[AMSET without the carriers' screening of phonons (r²SCAN's bands fitted to HSE06's, with spin-orbit coupling)] ordered CuGa0.5Al0.5Se2 (I-4, #82): fraction of electron scattering due to polar phonons in the pure crystal at 600 K = 93 %, thermoelectric power factor (PF) anisotropy ratio, best/worst axis, with electron doping optimised for the best axis (AMSET, T = 600 K) = 1.1, peak n-type thermoelectric power factor S²σ at 600 K along the most favorable axis, from AMSET = 7.4 μW/(cm K²), electrical conductivity at an electron concentration of 10¹⁹ cm⁻³ and 600 K (AMSET) = 267 S/cm, AMSET-calculated mobility at 600 K for an electron concentration of 10¹⁹ cm⁻³ = 167 cm²/Vs
[AMSET without the carriers' screening of phonons (r²SCAN's bands fitted to HSE06's, with spin-orbit coupling)] MgBeTe2 (I-42d, #122): fraction of electron scattering due to polar phonons in the pure crystal at 600 K = 94 %, thermoelectric power factor (PF) anisotropy ratio, best/worst axis, with electron doping optimised for the best axis (AMSET, T = 600 K) = 1.5, peak n-type thermoelectric power factor S²σ at 600 K along the most favorable axis, from AMSET = 12.7 μW/(cm K²), electrical conductivity at an electron concentration of 10¹⁹ cm⁻³ and 600 K (AMSET) = 56 S/cm, AMSET-calculated mobility at 600 K for an electron concentration of 10¹⁹ cm⁻³ = 35 cm²/Vs